{"compound": "trigonal Pb4I7Br", "space_group": "P3m1, #156", "method": "r2SCAN+rVV10", "nearest neighbours (Pb–Br) [Å]": 3.06, "nearest neighbours (Pb–I) [Å]": 3.23}